## 5-layer stack of InSe in AbbA BccB CaaC BccB AbbA stacking, stacking order: bottom → top, anions: uppercase
r2SCAN+rVV10 results
cell parameter a (kept at the isolated-layer value): 4.005 Å

## 5-layer stack of H-MoTe2 in AbA BcB AbA BcB CaC stacking, stacking order: bottom → top, anions: uppercase
r2SCAN+rVV10 results
cell parameter a (kept at the isolated-layer value): 3.536 Å

## a bilayer of α-In2Se3-type Ga2Te3 (fourfold side up) on α-In2Se3-type Ga2Te3 (fourfold side down) sliding from AbBcA BaCcB to AbBcA CbAaC stacking, sites lettered from the bottom, anions in capitals
LDA results
remark: not checked against measurements; a layer's own planes slip at some shifts, so it may keep its form only by symmetry
cell parameter a (kept at the isolated-layer value): 4.038 Å

## antiparallel bilayer of GaSe-type AlTe sliding from AbbA BaaB to AbbA CbbC stacking, stacking order: bottom → top, anions: uppercase
optB86b-vdW results
remark: not checked against measurements
cell parameter a (kept at the isolated-layer value): 4.080 Å

## bilayer of WSiGeN4 (N-Si-N-W-N-Ge-N from the bottom) sliding from AbBcBbA BaAcAaB to AbBcBbA CbBaBbC stacking, stacking order: bottom → top, anions: uppercase
LDA results
remark: not checked against measurements
cell parameter a (kept at the isolated-layer value): 2.932 Å
change in the electrostatic potential jump, upper minus lower vacuum: 114.9 mV
switchable 2D polarization (half the absolute change in out-of-plane dipole moment per unit area): 0.509 pC/m
sliding barrier (out of AbBcBbA BaAcAaB stacking): 45.36 meV per unit cell
sliding barrier per area (out of AbBcBbA BaAcAaB stacking): 6.091 meV/Å²
sliding barrier (out of AbBcBbA CbBaBbC stacking): 0.32 meV per unit cell

## HfS2-supported PtSSe layer (Se-Pt-S bottom to top) under the AbC AcB → AbC BaC sliding transition, site order bottom to top, uppercase = anion, coherently strained layers
LDA results
remark: not checked against measurements
unit cell length a: 3.580 Å
change in the electrostatic potential jump, upper minus lower vacuum: -137.2 mV
switchable 2D polarization (half the absolute change in out-of-plane dipole moment per unit area): 0.607 pC/m
ΔE_slide out of the AbC AcB stacking configuration: 28.28 meV per unit cell
area-normalized sliding barrier from AbC AcB stacking: 2.547 meV/Å^2
ΔE_slide out of the AbC BaC stacking configuration: 3.29 meV per unit cell

## parallel bilayer of MoSi2N4 sliding from AbBcBbA BcCaCcB to AbBcBbA CaAbAaC stacking, biaxially strained by +2%, stacking written from the bottom layer up, anion sites capitalized
LDA results
remark: not checked against measurements
fixed lattice constant (a = (1 + ε)a_monolayer at the applied strain ε): 2.936 Å
change in the electrostatic potential jump, upper minus lower vacuum: -351.6 mV
switchable 2D polarization (half the absolute change in out-of-plane dipole moment per unit area): 1.557 pC/m
energy barrier for interlayer sliding: 12.08 meV per unit cell
sliding energy barrier per unit area: 1.618 meV/Å^2
theoretical shear strength for interlayer slip: 481 MPa

## a parallel bilayer of MgCl2 on PtS2 sliding from AbC AbC to AbC BcA stacking, sites lettered from the bottom, anions in capitals, strained to a common lattice
optB86b-vdW results
remark: not checked against measurements
unit cell length a: 3.570 Å
change in the electrostatic potential jump, upper minus lower vacuum: -78.0 mV
switchable 2D polarization (half the absolute change in out-of-plane dipole moment per unit area): 0.345 pC/m
peak interlayer shear stress out of AbC AbC stacking: 300 MPa

## a parallel bilayer of WSi2N4 sliding from AbBcBbA BcCaCcB to AbBcBbA CaAbAaC stacking, at +2% biaxial strain, sites lettered from the bottom, anions in capitals
r2SCAN+rVV10 results
remark: not checked against measurements
fixed lattice constant (a = (1 + ε)a_monolayer at the applied strain ε): 2.953 Å
change in the electrostatic potential jump, upper minus lower vacuum: -330.5 mV
switchable 2D polarization (half the absolute change in out-of-plane dipole moment per unit area): 1.463 pC/m
layer-layer binding energy: 27.23 meV/Å^2
energy barrier for interlayer sliding: 14.85 meV per unit cell
sliding energy barrier per unit area: 1.966 meV/Å^2

## antiparallel MgCl2-on-HfS2 bilayer along the AbC AcB → AbC BaC sliding path, site order bottom to top, uppercase = anion, coherently strained layers
rev-vdW-DF2 results
remark: not checked against measurements
unit cell length a: 3.622 Å
change in the electrostatic potential jump, upper minus lower vacuum: -17.1 mV
switchable 2D polarization (half the absolute change in out-of-plane dipole moment per unit area): 0.076 pC/m
maximum interlayer shear stress for sliding out of AbC AcB stacking: 275 MPa

## bilayer of SnSSe (Se-Sn-S from the bottom) on SnSSe (S-Sn-Se from the bottom) sliding from AbC AbC to AbC BcA stacking, stacking order: bottom → top, anions: uppercase
r2SCAN+rVV10 results
remark: not checked against measurements
cell parameter a (kept at the isolated-layer value): 3.736 Å
magnitude of the dipole-induced potential step across an isolated SnSSe layer on this lattice: 0.301 V
interlayer binding energy, AbC AbC stacking: 16.05 meV/Å^2
sliding barrier out of AbC AbC stacking: 20.60 meV per unit cell
areal energy barrier to sliding, leaving the AbC AbC stacking configuration: 1.704 meV/Å^2
barrier for layer sliding away from the AbC BcA registry: 9.44 meV per unit cell

## a CuInP2S6-type monolayer of AgGaP2S6, relaxed from a polar start
PBEsol results
remark: not checked against measurements; it has no polar well
unit cell length a: 6.006 Å
thickness d (outermost atomic plane to outermost atomic plane): 3.26 Å
electrostatic potential offset of the upper vacuum from the lower vacuum: 0.000 V